DFT results

Compound	System	Theory	Remark	Energetically favoured charge state with E_F at the top of the GaN valence band [e]	Lowest-energy charge state with the Fermi level at the GaN CBM [e]
near-interface N dangling bond with two Si back bonds for Si3N4 on polar-oriented GaN	3.4 Å into the amorphous Si3N4 from interface 2, the N face, (000-1), of GaN against Si3N4	HISS	one site in one model; shallow levels aren't counted; the defect moves or rebonds away from this site	1	-1
near-interface Ga dangling bond backed by three N, SiO2 on GaN(1-100)	0.7 Å into the GaN from interface 2	hybrid DFT (HSE06)	one site in one model; shallow levels aren't counted	1	0.00